First-principles data

LAK on r2SCAN geometries run on non-crystalline In–Ga–Zn oxide with [In]:[Ga]:[Zn] = 3:1:2, Zn atom (bonded to 4 O; 3.20 Å from the defect) at interstitial H (charge -1; as a hydroxyl; nearest metals Ga at 2.5 Å, In at 2.8 Å, Zn at 2.8 Å, Zn at 3.2 Å and Ga at 3.3 Å) (remark: such values missed their lab check; a learned potential made the glass; it may ionize in a larger cell; metals trap two of the electrons, and in HSE06 such forms are almost never as stable as charge +1) finished: ⁶⁷Zn quadrupole coupling constant (C_Q) = 11.6 MHz